Calculated properties

| Formula | Case | Theory | Effective coordination number of N | d_mean(N), bond length [angstrom] |
|---|---|---|---|---|
| wurtzite AlN with Ca on 16.7% of the cation sites and Zr on 16.7% of the cation sites | (0001) film at -2% biaxial strain, one quasi-random Al32Ca8Zr8N48 cell | r2SCAN+rVV10 | 3.5 | 1.934 |
| rock salt Al0.75Sc0.25N with In on 16.7% of the cation sites | stress-free, one quasi-random Al28Sc12In8N48 cell | r2SCAN+rVV10 | 5.6 | 2.119 |
| Ta,N-codoped t-ZrO2 (P42/nmc) with 6.25% Ta on the cation sublattice and 3.12% N on the anion sublattice | stress-free, one quasi-random Zr30Ta2O62N2 cell | r2SCAN+rVV10 | 2.8 | 2.053 |
| ZB AlN containing 8.33% boron and 8.33% lutetium (cation basis) | stress-free, one quasi-random Al40B4Lu4N48 cell | r2SCAN+rVV10 | 3.7 | 1.865 |